We ran r²SCAN+rVV10 on PbMoO2 (space group C2/m) and found that its longitudinal speed of sound in a polycrystal is 4.054 km/s, its transverse speed of sound in a polycrystal is 1.709 km/s and its elastic Debye temperature is 229.6 K.

We ran PET-OMAD-S (machine-learned potential) on LiTiPdGa (space group F-43m) and found that its longitudinal speed of sound in a polycrystal is 5.217 km/s, its transverse speed of sound in a polycrystal is 2.708 km/s and its elastic Debye temperature is 374.5 K.

When Al2ZnAgSr (space group Imm2) is calculated with PBEsol, the longitudinal speed of sound in a polycrystal is 4.415 km/s, the transverse speed of sound in a polycrystal is 2.333 km/s and the elastic Debye temperature is 281.7 K.

When AgLiNaAs (space group F-43m) is calculated with PBEsol, the longitudinal speed of sound in a polycrystal is 3.966 km/s, the transverse speed of sound in a polycrystal is 2.067 km/s and the elastic Debye temperature is 266.9 K.

When Nb3TiSi8 (space group Cm) is calculated with PBEsol, the longitudinal speed of sound in a polycrystal is 7.349 km/s, the transverse speed of sound in a polycrystal is 4.202 km/s and the elastic Debye temperature is 569.4 K.

When AgNi4La (space group F-43m) is calculated with PBEsol, the longitudinal speed of sound in a polycrystal is 4.775 km/s, the transverse speed of sound in a polycrystal is 2.384 km/s and the elastic Debye temperature is 327.6 K.

We ran MACE-MPA-0 (machine-learned potential) on IrCaRbH6 (space group F-43m) and found that its longitudinal speed of sound in a polycrystal is 3.690 km/s, its transverse speed of sound in a polycrystal is 1.875 km/s and its elastic Debye temperature is 265.8 K.

We ran PET-OMat-S (machine-learned potential) on SnCuIr2 (space group Fm-3m) and found that its longitudinal speed of sound in a polycrystal is 4.389 km/s, its transverse speed of sound in a polycrystal is 2.126 km/s and its elastic Debye temperature is 286.9 K.

We ran PBEsol on TaWTi (space group Amm2) and found that its longitudinal speed of sound in a polycrystal is 4.645 km/s, its transverse speed of sound in a polycrystal is 2.281 km/s and its elastic Debye temperature is 300.1 K.

When ordered Mg0.75Zn0.25Se (space group P-43m) is calculated with PBEsol, the longitudinal speed of sound in a polycrystal is 4.457 km/s, the transverse speed of sound in a polycrystal is 2.136 km/s and the elastic Debye temperature is 243.9 K.

When Au3Zn (space group Pm-3m) is calculated with PET-OMAD-S (machine-learned potential), the longitudinal speed of sound in a polycrystal is 3.285 km/s, the transverse speed of sound in a polycrystal is 1.178 km/s and the elastic Debye temperature is 157.7 K.

When ZnBa2Ge (space group Fm-3m) is calculated with SevenNet-0 (machine-learned potential), the longitudinal speed of sound in a polycrystal is 2.473 km/s, the transverse speed of sound in a polycrystal is 1.249 km/s and the elastic Debye temperature is 128.9 K.

We ran PBEsol on ordered LiAl0.5Ga0.5I4 (space group C2) (remark: doubtful: it relaxed to a cell whose proportions differ from the given one's by over 8%) and found that its longitudinal speed of sound in a polycrystal is 1.634 km/s, its transverse speed of sound in a polycrystal is 0.923 km/s and its elastic Debye temperature is 90.13 K.

When CdZnGeSe4 (space group I-4) is calculated with LDA, the longitudinal speed of sound in a polycrystal is 3.430 km/s, the transverse speed of sound in a polycrystal is 1.856 km/s and the elastic Debye temperature is 211.5 K.

We ran PET-OMat-S (machine-learned potential) on ScNbFe4 (space group F-43m) and found that its longitudinal speed of sound in a polycrystal is 5.503 km/s, its transverse speed of sound in a polycrystal is 2.903 km/s and its elastic Debye temperature is 403.6 K.

When AlGaInAs3 (space group Cm) is calculated with PBEsol, the longitudinal speed of sound in a polycrystal is 4.779 km/s, the transverse speed of sound in a polycrystal is 2.684 km/s and the elastic Debye temperature is 306.3 K.